Computed values

- amorphous InGaZnO4, O atom (bonded to 1 In, 1 Ga and 2 Zn; 2.87 Å from the defect) at an O vacancy (charge +2; the missing O was bonded to 1 In, 1 Ga and 2 Zn; nearest metals Zn at 2.2 Å, Zn at 2.4 Å, In at 2.4 Å, Ga at 3.0 Å and In at 3.6 Å): r²SCAN (remark: such values missed their lab check; a learned potential made the glass; includes a lasting rearrangement of the glass) ¹⁷O quadrupolar coupling constant C_Q 2.59 MHz, asymmetry parameter of the nuclear quadrupole interaction 0.71
- amorphous In2O3, O atom (bonded to 4 In; 2.76 Å from the defect) at an O vacancy holding one H (charge +1; as H on metal; the missing O was bonded to 3 In; nearest metals In at 2.0 Å, In at 2.2 Å, In at 2.5 Å, In at 3.2 Å and In at 3.7 Å): HSE06 on r2SCAN geometries (remark: such values missed their lab check; a learned potential made the glass) ¹⁷O quadrupolar coupling constant C_Q -3.64 MHz